crystal; case; method; remark; ¹⁷O QCC (C_Q) [MHz]; η (EFG)
amorphous InGaZnO4 cooled from the melt at 3 K/ps; O atom (bonded to 1 In, 2 Ga and 1 Zn at 1.87 to 2.30 Å), defect-free, quenched sample 2; DFT (r2SCAN); "such values missed their lab check; a learned potential made the glass"; -3.90; 0.68